- ilmenite-type MgSnO3, (0001) slab, 14.1-Å-thick slab: PBEsol ionization energy 6.15 eV